Simulation summary

1. gaseous SiBr(OMe)3, name: bromotrimethoxysilane: r2SCAN-D4//ωB97X-D3(BJ) (remark: not checked against measurements) vertical ionization energy 9.65 eV, adiabatic ionization energy 9.46 eV
2. Al7N8Sc in Cm, cobalt interstitial defect, ordered alloy: HSE06 distance from the Co atom to its nearest neighbour, N (charge +3) 1.93 Å, distance from the Co atom to its nearest neighbour, N (charge +2) 1.93 Å, distance from the Co atom to its nearest neighbour, N (charge +1) 2.00 Å, distance from the Co atom to its nearest neighbour, N (charge 0) 1.85 Å, distance from the Co atom to its nearest neighbour, N (charge -1) 1.88 Å
3. amorphous In-Ga-Zn oxide (In:Ga:Zn = 10:1:1), O atom (bonded to 4 In; 2.70 Å from the defect) at interstitial H (charge -1; as a hydroxyl; nearest metals In at 2.4 Å, In at 2.5 Å, In at 2.5 Å, In at 2.6 Å and In at 3.1 Å): HSE06 on r2SCAN geometries (remark: such values missed their lab check; a learned potential made the glass; it may ionize in a larger cell; metals trap two of the electrons, and in HSE06 such forms are almost never as stable as charge +1; includes a lasting rearrangement of the glass) quadrupole coupling C_Q of ¹⁷O 2.12 MHz
4. elementary step AlH(CH3)2* + CuI* → AlH(CH3)2I* + Cu* on Al-terminated θ-CuAl2(001): RPBE//rev-vdW-DF2 (remark: the surface itself rearranges) activation barrier from the separately adsorbed reactants 0.79 eV
5. the gas-phase reaction Ta(NtBu)(NEtMe)3 + H2O → Ta(NtBu)(NEtMe)2(OH) + HNEtMe: PBE0-D3(BJ) magnitude of the transition state's imaginary frequency 408 cm-1, O-H distance in the transition state (breaking bond) 1.098 Å, Ta-N distance in the transition state (breaking bond) 2.156 Å, N-H distance in the transition state (forming bond) 1.431 Å, Ta-O distance in the transition state (forming bond) 2.317 Å
6. SiH2F* dissociation to SiHF* + H* at the (211) surface of iridium: harmonic transition-state theory on rev-vdW-DF2 (remark: this method missed its lab check on barriers; a pose with a barely broken bond is lower; the saddle is mainly another motion than the bond's breaking) log10 of the forward rate constant in s⁻¹ (200 °C) 11.9, log10 of the forward rate constant in s⁻¹ (300 °C) 12.1, log10 of the forward rate constant in s⁻¹ (400 °C) 12.3
7. Pt at the Cu(111)/TiN(111) coincidence interface with N-terminated TiN, area per solute 0.66 nm², supercell with 4:3 surface cells, rotation angle 30°, in-plane strains in TiN of -2.4% and -2.4%: RPBE (remark: the same calculation in r2SCAN missed its lab check; an idealized interface, with no sites tried inside the TiN) Rice-Wang change in the work of separation per solute atom (negative if embrittling) (solute on the Cu fracture surface) -0.06 eV
8. an isolated pair of neutral He and S atoms, lowest electronic state found, the interaction energy over the bare nuclei's repulsion: scalar-relativistic r2SCAN (remark: not checked against measurements) screening function (0.25 Å apart) 0.291, screening function (0.3 Å apart) 0.249, screening function (0.35 Å apart) 0.214, screening function (0.4 Å apart) 0.181, screening function (0.45 Å apart) 0.151, screening function (0.5 Å apart) 0.125